r2SCAN run on CaWO4 (Cmc21) finished: Kurtz–Perry effective second-harmonic generation coefficient dKP = 9.31 pm/V, maximum second-order NLO coefficient d for co-polarized fundamental and SH waves = 12.6 pm/V, nonlinear optical Miller delta δM = 0.180 pm/V
r2SCAN run on CuKS4Y2 (Cmcm, orthorhombic) finished: average K vibrational frequency ωav = 121 cm^-1, average Y vibrational frequency ωav = 146 cm^-1, average Cu vibrational frequency ωav = 120 cm^-1, average S vibrational frequency ωav = 233 cm^-1